Calculated properties

crystal, case, method, remark, result
w-Al0.75Sc0.25N:In with In at 4.17% of cation sites, "zero stress, one Al34Sc12In2N48 special quasirandom structure (SQS)", HSE06, not checked against measurements, lattice constant a 3.235 Å; lattice constant c 5.041 Å
"Re (hcp) bicrystal with a (10-13) symmetric tilt boundary, rotation axis [1-210]", -, r²SCAN, not checked against measurements, work of separation 6.36 J/m²
a-Ga2O3, "O atom (neighbours Ga at 1.96 Å (which has 5 O), Ga at 1.97 Å (5 O), Ga at 2.01 Å (6 O); 2.62 Å from the defect) at interstitial H (charge -1; as H on metal; nearest metals Ga at 1.5 Å, Ga at 3.0 Å, Ga at 3.1 Å, Ga at 3.1 Å and Ga at 3.2 Å)", r2SCAN ΔSCF, "not checked against measurements; a learned potential made the glass; usually not the lowest form at this charge; without the cell's charged background, about 0.2 eV higher per unit of positive charge", core-level O 1s binding-energy shift (relative to its element's mean in the defect-free film) -1.33 eV
"a single Ru adatom on bare Si0.5Ge0.5(100), with buckled dimers (p(2×2))", including any reaction with the surface, r2SCAN+rVV10, "this method missed its lab check; it reacts with the surface, and a lower structure may well be missing", binding energy against the free atom (positive if bound) 4.83 eV
the asymmetric 67° grain boundary (-4 7 -1)/(1 -6 13) in C11b MoSi2, -, r²SCAN, -, excess volume per area 0.28 Å; shortest Si-Si distance 2.28 Å; shortest Si-Mo distance 2.31 Å; shortest Mo-Mo distance 2.91 Å
gaseous GaMe(NH2)2, name: diamido(methyl)gallium, ωB97M-V//ωB97X-D3(BJ), -, vertical ionization energy 8.98 eV
gaseous MoCl3(NCMe)2, name: bis(acetonitrile)trichloromolybdenum, binary-encounter-Bethe (BEB) theory on Hartree-Fock orbitals with an ωB97M-V threshold, not checked against measurements; Hartree-Fock's electronic state may differ from DFT's, "electron-impact ionization rate coefficient (Maxwellian electrons, kT = 2 eV) 1.1e-15 m³/s; electron-impact ionization rate coefficient (Maxwellian electrons, kT = 3 eV) 7.1e-15 m³/s; electron-impact ionization rate coefficient (Maxwellian electrons, kT = 5 eV) 4.1e-14 m³/s; electron-impact ionization rate coefficient (Maxwellian electrons, kT = 10 eV) 2e-13 m³/s"
single Ag atom on freestanding pristine monolayer SnS2 in the 1T phase, at the highest point of the minimum-energy path through the sheet, r2SCAN+rVV10, the spin state depends on the k-mesh, Hirshfeld moment of Ag 0.01 μB; net spin moment 1 μB